We ran r2SCAN+rVV10 on an ethanethiol molecule adsorbed on the clean (110) surface of RuAl (adsorbed as the whole molecule, 1.00 per square nanometre) (remark: at best metastable, as a reacted form is lower in r2SCAN+rVV10) and found that its min. d(S–Ru), adsorbate S to surface Ru is 2.29 Å, its largest change in S–C bond distance upon adsorption is 0.020 Å and its largest change in S–H bond distance upon adsorption is 0.019 Å. We ran r2SCAN+rVV10 on COS adsorbed on bare Ru(0001) (coverage 0.99 per nm², intact) (remark: at best metastable, as a reacted form is lower in r2SCAN+rVV10) and found that its min. d(S–Ru), adsorbate S to surface Ru is 2.41 Å, its largest change in S–C bond distance upon adsorption is 0.036 Å and its largest change in C–O bond distance upon adsorption is -0.004 Å.